r2SCAN run on La2Ir3PtGe4 (P-4m2) finished: mean Bader charge (La) = 1.63 e, mean Bader charge (Ir) = -1.15 e, mean Bader charge (Pt) = -0.84 e, mean Bader charge (Ge) = 0.26 e
r2SCAN run on Sc3PtAl3Sn2 (P-62m) finished: mean Bader charge (Sc) = 1.49 e, mean Bader charge (Pt) = -4.07 e, mean Bader charge (Al) = 1.36 e, mean Bader charge (Sn) = -2.25 e
r2SCAN run on La3AuZn (Cmcm) finished: mean Bader charge (La) = 0.97 e, mean Bader charge (Au) = -1.76 e, mean Bader charge (Zn) = -1.15 e
r2SCAN run on TlMg(SO4)2 (R-3) finished: mean Bader charge (Tl) = 1.25 e, mean Bader charge (Mg) = 1.79 e, mean Bader charge (S) = 4.08 e, mean Bader charge (O) = -1.40 e
r²SCAN+rVV10 run on C17H14N2O (P-1) finished: mean Bader charge (C) = 0.17 e, mean Bader charge (H) = 0.06 e, mean Bader charge (O) = -1.16 e, mean Bader charge (N) = -1.34 e
r2SCAN run on BaSrRu2O8 (R-3) finished: mean Bader charge (Ba) = 1.68 e, mean Bader charge (Sr) = 1.70 e, mean Bader charge (Ru) = 2.06 e, mean Bader charge (O) = -0.94 e
r2SCAN run on Fe4NiGe2 (R-3m) finished: mean Bader charge (Fe) = 0.16 e, mean Bader charge (Ni) = -0.18 e, mean Bader charge (Ge) = -0.23 e
r²SCAN+rVV10 run on RbPbAsCl6 (P312) finished: mean Bader charge (Rb) = 0.88 e, mean Bader charge (Pb) = 1.34 e, mean Bader charge (As) = 1.38 e, mean Bader charge (Cl) = -0.60 e
r²SCAN+rVV10 run on Rb3Ce2CdS6 (C2/m) finished: mean Bader charge (Rb) = 0.80 e, mean Bader charge (Ce) = 1.97 e, mean Bader charge (Cd) = 1.02 e, mean Bader charge (S) = -1.22 e
r2SCAN run on Sc4SiSe2S (P2/m) finished: mean Bader charge (Sc) = 1.62 e, mean Bader charge (Si) = -1.99 e, mean Bader charge (Se) = -1.44 e, mean Bader charge (S) = -1.60 e
r2SCAN run on Sr2In (Cmcm) finished: mean Bader charge (In) = -1.74 e
r2SCAN run on ZrV2P (Cmcm) finished: mean Bader charge (Zr) = 1.23 e, mean Bader charge (V) = 0.36 e, mean Bader charge (P) = -1.95 e
r2SCAN run on V3Al (P4/mmm) finished: mean Bader charge (V) = 0.09 e, mean Bader charge (Al) = -0.27 e
r2SCAN run on Cr3Ni5 (Cmmm) finished: mean Bader charge (Cr) = 0.66 e, mean Bader charge (Ni) = -0.40 e
r2SCAN run on Ba3In2Al3 (P6_3/mmc) finished: mean Bader charge (Ba) = 1.10 e, mean Bader charge (In) = -1.29 e, mean Bader charge (Al) = -0.25 e
r2SCAN run on CrPd2Au6 (C2/m) finished: mean Bader charge (Cr) = 1.04 e, mean Bader charge (Pd) = -0.06 e, mean Bader charge (Au) = -0.15 e